Calculated properties

[DFT (PBE)] CuCo (space group P4/nmm): calculated density = 8.865 g/cc, average nearest-neighbor distance ⟨dNN⟩ = 2.474 Å, a = 2.551 Å, length of lattice vector c = 7.054 Å, mean bond length between the Co site and its 12 nearest neighbours = 2.504 Å